Sc2TiNb3Mo3Ga3 (Cmm2) was studied in r²SCAN, where its density of states within about 0.4 eV of the Fermi level equals 0.596 states/eV per atom, its highest zone-centre vibration of the computed cell equals 284.2 cm⁻¹ and its energy of mixing from TiNbMoGa and ScNbMoGa in the P4mm structure equals 7.966 meV/atom.